Be substituting for Sb (6-fold site) in Sb4Te3 in R-3m (1 in 16) was studied in PET-OMat-S (machine-learned potential), where its substitution energy equals 0.1 eV.
Within optB88-vdW, an antimony-for-silicon substitution in Ba2Ga3Si in P-6m2 (1 out of 4) (remark: doubtful: it includes the strain energy of another functional's geometry) is found to have a substitution energy of -0.7 eV.
Within DFT (PBEsol), a phosphorus-for-arsenic substitution (site 2 of 4) in InGa2Al3As6 in R3 (1 out of 24) is found to have a substitution energy of -0.2 eV.
A zirconium-for-hafnium substitution (12-fold site) in Hf6GeAs2 in P31m (1 out of 18) was studied in MACE-MPA-0 (machine-learned potential), where its substitution energy equals -0.2 eV.
Within PET-MAD-S 1.6 (machine-learned potential), a tin-for-germanium substitution (8-fold site) in Y2Pt4InGe3 in C222 (1 out of 9) is found to have a substitution energy of -0.2 eV.
Within hybrid DFT (HSE06), In substituting for Ag in AgCuAl3 in P-3m1 (1 in 8) is found to have a substitution energy of 1.6 eV.
A phosphorus-for-sulfur substitution in ordered Hg0.5Zn0.5S in P-4m2 (1 out of 16) was studied in hybrid DFT (HSE06) (remark: doubtful: it includes the strain energy of another functional's geometry), where its substitution energy equals 2.3 eV.
An yttrium-for-titanium substitution in L12 TiIr3 (1 out of 8) was studied in DFT-LDA (remark: doubtful: it includes the strain energy of another functional's geometry), where its substitution energy equals 1.4 eV.